Computed values

HSE06 gives CdSiAsP (P4̄, tetragonal) (2/2 superlattice) a reciprocal of the direction-averaged inverse hole effective mass of 0.254 m0.
HSE06 predicts that ZnGa2Se4 (P-42m) (remark: doubtful) has a reciprocal of the direction-averaged inverse hole effective mass of 0.402 m0.
r²SCAN predicts that NbScN₂ (R3m, rhombohedral) (remark: doubtful: the gap is so narrow that the bands may be inverted) has a reciprocal of the direction-averaged inverse hole effective mass of 0.075 m0.
HSE06 gives LaBrClI (P1̄, triclinic) (2/2 superlattice) a reciprocal of the direction-averaged inverse hole effective mass of 1.355 m0.
r²SCAN gives ordered RbSr₀.₅Ca₀.₅As (P4̄m2, tetragonal) a reciprocal of the direction-averaged inverse hole effective mass of 1.096 m0, an isotropic shear modulus μ (Hill approximation) of 9.70 GPa, an aggregate Young's modulus Y (VRH) of 25.25 GPa, an elastic stiffness coefficient c11 of 42.31 GPa, an elastic stiffness coefficient c12 of 5.20 GPa and an elastic stiffness coefficient c13 of 15.11 GPa.
TASK gives ordered K₀.₅Na₀.₅CuSe (P3̄m1, trigonal) a reciprocal of the direction-averaged inverse hole effective mass of 0.289 m0.
PBEsol predicts that ordered CuAl₀.₅In₀.₅Br₄ (C2, monoclinic) (1/1 superlattice) (remark: doubtful) has a reciprocal of the direction-averaged inverse hole effective mass of 2.427 m0.
LAK gives ordered Sn₀.₅Ge₀.₅O₂ (I4̄m2, tetragonal) a reciprocal of the direction-averaged inverse hole effective mass of 3.006 m0.
r²SCAN gives ordered Cs₀.₅Rb₀.₅MgSb (P4mm, tetragonal) a reciprocal of the direction-averaged inverse hole effective mass of 0.529 m0, an isotropic shear modulus μ (Hill approximation) of 12.20 GPa, an aggregate Young's modulus Y (VRH) of 30.39 GPa, an elastic stiffness coefficient c11 of 50.39 GPa, an elastic stiffness coefficient c12 of 6.74 GPa and an elastic stiffness coefficient c13 of 11.47 GPa.
r²SCAN predicts that ordered Cd₀.₅Zn₀.₂₅Hg₀.₂₅S (Pm, monoclinic) (1/1 superlattice) has a reciprocal of the direction-averaged inverse hole effective mass of 0.299 m0.
r²SCAN predicts that ordered Cd₀.₇₅Mg₀.₂₅Se (R3m, rhombohedral) has a reciprocal of the direction-averaged inverse hole effective mass of 0.320 m0.
rSCAN gives AgLi₃H₄Se₄ (P2, monoclinic) a reciprocal of the direction-averaged inverse hole effective mass of 0.763 m0.
PBEsol gives MgZn3Hg2TeSSe4 (Cm) (1 + 1 superlattice) (remark: doubtful: the gap is so narrow that the bands may be inverted) a reciprocal of the direction-averaged inverse hole effective mass of 0.143 m0.
PBEsol predicts that ordered GeHf₀.₅Zr₀.₅O₃ (Pc, monoclinic) (2/2 superlattice) (remark: doubtful) has a reciprocal of the direction-averaged inverse hole effective mass of 1.692 m0.
LAK predicts that AlIrFeHf (F4̄3m, cubic) has a reciprocal of the direction-averaged inverse hole effective mass of 0.305 m0.
PBEsol gives Al₂Te₃ (I4₁md, tetragonal) a reciprocal of the direction-averaged inverse hole effective mass of 0.373 m0.